Calculated properties

- OH-terminated amorphous SiO₂ (4.1 OH nm⁻²), MoO2Cl2 adsorbed on a full inhibitor layer of butanoic acid (bound by nPrCOOH + OH* → C4H7O2* + H2O; 3.4 per nm²), in-plane cell area 1.45 nm²: ωB97M-V//r²SCAN+rVV10 (remark: not checked against measurements; one patch of a glass that a learned potential made; the slab has a lower form) molecular adsorption energy (negative if bound) -0.86 eV
- diamond-cubic Ge (space group Fd-3m), C on Ge's site next to a vacancy of Ge, net spin 0 μB at charge 0 and 1 μB at charge -1: HISS (remark: the spin is unsure; may be a broken-symmetry spin state; this method missed its lab check) transition level above valence band (0/-1) 0.39 eV, transition level below conduction band (0/-1) 0.67 eV
- dissociation of adsorbed CH₂C(O)CHNCH₂O into adsorbed CH₂C(O)CHNCHO and H on Cu(111): RPBE//rev-vdW-DF2 (remark: not checked against measurements) reaction energy (each species adsorbed separately) 0.18 eV
- model 2 of the amorphous SiO₂/amorphous InGaZnO₄ heterostructure, O atom (bonded to 2 Zn at 1.87 to 1.89 Å and 1 In at 2.07 Å; 1.2 Å into the amorphous InGaZnO4 from the interface) in a stack: HSE06 ΔSCF (remark: atoms' shifts narrowly missed their lab check; one small model of the interface) core-level O 1s binding-energy shift (relative to the mean line inside the amorphous InGaZnO4) -0.52 eV